Calculated properties

Ca-Cu-Al compound CaCu2Al [#194], (10-10) surface, 7.3 Å slab / r2SCAN+D3(BJ)-ATM / work function: 3.13 eV
Y2Zn2Al, (100) film, about 10 Å thick (on the ordered crystal's own axes), with La for the outermost Y / HSE12s / work function: 2.61 eV
Ca-Y-Rh-Ga compound CaYRhGa [#38], (010) surface, 6.0 Å slab / DFT (r2SCAN) / work function: 3.44 eV
Mg-Y-Au compound Mg2YAu [#63], (001) surface, 12.0 Å slab / BEEF-vdW / work function: 3.43 eV
titanium gallium nitride Ti2GaN [#160], (11-20) surface, 8.9 Å slab / DFT (LDA) / work function: 3.31 eV
Ni-Fe compound Ni3Fe [#123], (110) surface, 7.0 Å slab / BEEF-vdW / work function: 4.89 eV
hafnium gallium nitride Hf2GaN [#160], (11-20) surface, 7.9 Å slab / DFT-PBEsol / work function: 3.41 eV
Ta-W-Mo compound Ta6WMo5 [#71], (001) surface, 13.5 Å slab / DFT-PBEsol / work function: 4.69 eV